{"compound": "xenotime YPO4", "system": "native Y interstitial (Y_i), growth conditions most conducive to defect formation", "method": "r2SCAN with HSE06 band edges", "energy of formation for net charge +3 with the electron chemical potential at the VBM [eV]": -5.41, "energy of formation for net charge +2 with the electron chemical potential at the VBM [eV]": -1.26, "energy of formation for net charge +1 with the electron chemical potential at the VBM [eV]": 2.60, "energy of formation for net charge 0 with the electron chemical potential at the VBM [eV]": 8.23, "energy of formation for net charge -1 with the electron chemical potential at the VBM [eV]": 13.17, "energy of formation for net charge -2 with the electron chemical potential at the VBM [eV]": 20.18}
{"compound": "ZnYAsO", "space_group": "P4/nmm", "system": "(001) surface, terminated by a half layer of Zn, with As beneath", "method": "DFT-r2SCAN", "direction-averaged surface stress (tensile positive) [N/m]": -0.5}
{"compound": "Fe2GeO4", "space_group": "I41/a", "system": "(110) surface, Fe2O4-terminated, with Ge beneath, from the bulk band edges", "method": "r2SCAN+U", "electron affinity [eV]": 3.55}
{"compound": "RhRuMnSb", "space_group": "F-43m", "system": "Rh–Ru exchange defect, charge: 0", "method": "DFT-r2SCAN", "close anti-site pair energy [eV]": -0.02}
{"compound": "AlTi2N", "space_group": "P63/mmc", "system": "isolated La solute atom", "method": "DFT-r2SCAN", "remark": "it replaces Al; with a chemical potential of -0.78 eV for the replaced atom", "E_sol relative to the pure solute element [eV]": 2.21}
{"compound": "PbPdCa", "space_group": "P-62m", "system": "(11-21) surface, terminated by 2 Pd, with 2 Ca beneath", "method": "DFT-r2SCAN", "E_vac − EF [eV]": 3.47}
{"compound": "BaSi2P2", "space_group": "P42mc", "system": "vacancy on the P sublattice (V_P), growth conditions most conducive to defect formation", "method": "r2SCAN with HSE06 band edges", "defect formation energy with EF halfway between the VBM and CBM [eV]": 1.88}
{"compound": "Nb3Bi7O18", "space_group": "P1", "system": "O-site Cl (Cl_O), 1a site at (0.12, 0.5, 0.43)", "method": "DFT-HSE06", "remark": "further charges may be stable", "(+/0) defect level above the top of the valence band [eV]": 2.88, "(+/0) defect level below the bottom of the conduction band [eV]": 0.38}
{"compound": "ZnMgTe2", "space_group": "P-4m2", "system": "Zn-site Li (Li_Zn), growth conditions most conducive to defect formation", "method": "r2SCAN+rVV10 with HSE06 band edges", "remark": "further charges may be stable", "defect formation energy with EF halfway between the VBM and CBM [eV]": 0.02}
{"compound": "Mg5SeS4", "space_group": "I4/mmm", "system": "vacancy on the S sublattice (V_S), 4e site (0, 0, 0.1)", "method": "r2SCAN with HSE06 band edges", "remark": "further charges may be stable", "(2+/+) defect level above the top of the valence band [eV]": 2.23, "(2+/+) defect level below the bottom of the conduction band [eV]": 1.28, "(+/0) defect level above the top of the valence band [eV]": 2.63, "(+/0) defect level below the bottom of the conduction band [eV]": 0.88}
{"compound": "β-Si3N4", "system": "Si-site C (C_Si)", "method": "DFT-HSE06", "remark": "C_Si(-4) can rearrange into a lower defect; some electrons of C_Si(-4) may be the host's own; C_Si(-4) may not be converged", "total magnetic moment in charge state -4 [μ_B]": 0}
{"compound": "V0.278Ta0.722Si2", "space_group": "P6222", "system": "random solid solution", "method": "DFT-r2SCAN", "formation energy [eV/atom]": -0.45}
{"compound": "WLi4O5", "space_group": "P-1", "system": "Li-site vanadium, 2i Wyckoff site with reduced coordinates (0.07, 0.19, 0.7)", "method": "r2SCAN with HSE06 band edges", "remark": "further charges may be stable", "number of singly occupied orbitals in the +4 charge state": 0.00, "number of singly occupied orbitals in the +3 charge state": 1, "number of singly occupied orbitals in the +2 charge state": 2, "number of singly occupied orbitals in the +1 charge state": 3, "number of singly occupied orbitals in the -1 charge state": 3, "number of singly occupied orbitals in the -2 charge state": 2}
{"compound": "ScPt2Sn", "space_group": "Fm-3m", "system": "(111) surface, ending in half a plane of Sn over Pt", "method": "DFT-r2SCAN", "direction-averaged surface stress (tensile positive) [N/m]": 1.9}
{"compound": "CoNb4Si", "space_group": "P4/mcc", "system": "(100) surface, terminated by a half layer of Si, with Nb beneath", "method": "DFT-r2SCAN", "E_vac − EF [eV]": 4.31}
{"compound": "HgZn2Se3", "space_group": "Cc", "system": "Zn on Hg's site, in the growth that favours it most", "method": "r2SCAN+rVV10 with HSE06 band edges", "defect formation energy with EF halfway between the VBM and CBM [eV]": 0.00}
{"compound": "Zn3CdSe4", "space_group": "P-43m", "system": "(210) surface, terminated by Cd (out of CdZn), with Se, a half layer of Zn and Se beneath, from the bulk band edges", "method": "DFT-r2SCAN", "E_vac − E_VBM [eV]": 5.43}
{"compound": "RhMo3B3", "space_group": "Cmcm", "system": "Mo–Rh exchange defect, charge: 0", "method": "DFT-r2SCAN", "close anti-site pair energy [eV]": 1.43}
{"compound": "RuTaAs", "space_group": "F-43m", "system": "vacancy on the Ta sublattice (V_Ta)", "method": "r2SCAN with HSE06 band edges", "spectral width of the emission at T = 300 K (h⁺ capture, initial q = 0) [eV]": 0.23}
{"compound": "Cd2Sn2SbAs3", "space_group": "C2", "system": "As and Sb on each other's sites, charge: 0", "method": "r2SCAN+rVV10", "close anti-site pair energy [eV]": -0.04}
{"compound": "alpha-Al2O3", "system": "Al-site La (La_Al)", "method": "r2SCAN with HSE06 band edges", "zero-phonon line (ZPL) for electron capture at q = +1 [eV]": 6.59, "reorganization energy for electron capture by the q = +1 defect [eV]": 1.49, "average vibrational quantum for electron capture by a centre of charge +1 [meV]": 89, "lower limit of the Huang-Rhys parameter for electron capture at q = +1": 16.7, "classical electron capture barrier for charge state +1 [eV]": 4.38, "Eem (radiative e⁻ capture, initial charge +1) [eV]": 5.10}
{"compound": "BiIr2Ti2As", "space_group": "Pm", "system": "self-localized hole", "method": "DFT-r2SCAN", "remark": "no self-trapped carrier was found", "EST [eV]": 0.00}
{"compound": "InSb2S4Cl", "space_group": "C2/m", "system": "(10-1) surface, SCl-terminated, with Sb beneath", "method": "r2SCAN+rVV10", "displacement of surface chlorine atoms away from the middle of the slab [Å]": -0.10, "displacement of surface sulfur atoms away from the middle of the slab [Å]": 0.00}
{"compound": "Ge0.75Pd0.25S", "space_group": "Pnma", "system": "random alloy", "method": "r2SCAN+rVV10", "remark": "The cell didn't keep the structure that is given, since its atoms moved up to 1.0 Å from their sites, so its values are those of a distorted form", "average length of the germanium–sulfur bonds in this structure [Å]": 2.46, "average length of the palladium–sulfur bonds in this structure [Å]": 2.50}
{"compound": "Ti2O9P2", "space_group": "P-1", "system": "O-site Cl (Cl_O), 2i Wyckoff site with reduced coordinates (0.13, 0.78, 0.98)", "method": "r2SCAN with HSE06 band edges", "remark": "further charges may be stable", "number of singly occupied orbitals in the +1 charge state": 0.00, "number of singly occupied orbitals in the 0 charge state": 1}
{"compound": "Cu4CaSr3O8", "space_group": "Pmmm", "system": "(111) surface, terminated by a half layer of SrO, with CuO, SrO, CuO and CaO beneath", "method": "DFT-r2SCAN", "energy of occupied surface states above the valence band maximum [eV]": 0.12, "direction-averaged surface stress (tensile positive) [N/m]": 0.4}
{"compound": "PtBa2O3", "space_group": "Immm", "system": "(101) surface, Ba-terminated, with O beneath, from the bulk band edges", "method": "DFT-HSE06", "remark": "The ionisation energy lies outside the usual range, so it may be wrong", "electron affinity [eV]": 0.73}
{"compound": "hP12-WB2", "space_group": "P63/mmc", "system": "isolated Al solute atom", "method": "DFT-r2SCAN", "remark": "it replaces W", "solution energy referenced to the solute chemical potential at saturation [eV]": 0.99, "ΔV [Å³ per solute atom]": -0.8}
{"compound": "monoclinic HfO2", "space_group": "P21/c", "system": "C on O's site next to Nb on Hf's site", "method": "DFT-HSE06", "remark": "C_O–Nb_Hf(+7) may not be converged; the host may rearrange around C_O(+6); C_O(+6) may not be converged", "binding energy Eb for Fermi level at the host's own trapped hole's level (positive = bound) [eV]": -1.07}
{"compound": "IrSbS", "space_group": "Pbca", "system": "S-site O (O_S), growth conditions most conducive to defect formation", "method": "r2SCAN with HSE06 band edges", "remark": "further charges may be stable", "energy of formation for net charge 0 with the electron chemical potential at the VBM [eV]": 1.13, "energy of formation for net charge -2 with the electron chemical potential at the VBM [eV]": 5.30}
{"compound": "SnMnGeO6", "space_group": "P42nm", "system": "(110) surface, terminated by 2 O, with O beneath", "method": "r2SCAN+U", "displacement of surface oxygen atoms away from the middle of the slab [Å]": 0.03}
{"compound": "BiNi9TeS8", "space_group": "P4/mmm", "method": "DFT-r2SCAN", "formation energy [eV/atom]": -0.40}